Computed values

[PBE0] Sr2Sc2O5 (space group Cmcm, No. 63): average volume per atom = 13.7 Å^3/atom
[r²SCANh] La6Ge2RuS14 (space group P3, No. 143): average volume per atom = 23.4 Å^3/atom
[r²SCAN+rVV10] InBrCl2 (space group Fddd): average volume per atom = 27.9 Å^3/atom
[r²SCAN] CsGaSb4 (space group Pnma, No. 62): average volume per atom = 36.4 Å^3/atom
[r²SCAN+U] Sr3Cu2Mo4O16 (space group P-4): average volume per atom = 14.1 Å^3/atom
[GGA-PBEsol] BaSc4Ti22Tc24 (space group P4/mmm, No. 123): average volume per atom = 16.2 Å^3/atom
[r²SCAN+rVV10] ZnBe3Te4 (space group I-42m, No. 121): average volume per atom = 23.7 Å^3/atom
[r²SCAN+rVV10] ordered Cs1.5Na0.5Cd2Te3 (space group C2, No. 5): average volume per atom = 36.9 Å^3/atom
[r²SCAN] Pd7Se4 (space group P21212): average volume per atom = 17.6 Å^3/atom
[r²SCAN] La3B3N (space group C2/m): average volume per atom = 19.6 Å^3/atom
[r²SCAN] LiV7O16 (space group Pm, No. 6): average volume per atom = 11.3 Å^3/atom
[r²SCAN] Tl2Ag5O6 (space group P-31m): average volume per atom = 15.0 Å^3/atom
[r²SCAN+rVV10] RbCd2AlTe4 (space group I-42m, No. 121): average volume per atom = 34.4 Å^3/atom
[HSE] LuCuMg2W4O16 (space group P2/c, No. 13): average volume per atom = 11.6 Å^3/atom
[r²SCAN] Ca2AlNbO6 (space group R-3, No. 148): average volume per atom = 11.1 Å^3/atom
[GGA-PBEsol] Zn3Ge5Re4O6N10 (space group R3m, No. 160): average volume per atom = 10.4 Å^3/atom